DFT results

pyrochlore terbium ruthenate, neutral vacant Ru site (Vac_Ru), Ru-rich; DFT (r2SCAN) (remark: ends as Tb on Ru's site beside a vacancy of Tb); ΔM_tot (excluding 4f moments): 2 μ_B